DFT results

Co3 Cu1 Pt3 [Cm, no. 8] was studied in EAM (force field), where its arithmetic mean of the Voigt and Reuss shear moduli equals 54.60 GPa, its Hill Young's modulus EH equals 150.7 GPa, its ν (Hill average) equals 0.380, its longitudinal sound velocity vl (polycrystalline) equals 4.257 km s⁻¹, its shear sound speed (polycrystalline) equals 1.871 km s⁻¹ and its Debye temperature (elastic) equals 270.6 K.